Calculated properties

Calculations on the (100) face of intermetallic TiMo (Pmmn, orthorhombic) (6.6 Å slab) with DFT (PBEsol) yield a surface energy per unit area of 2.51 J m-2.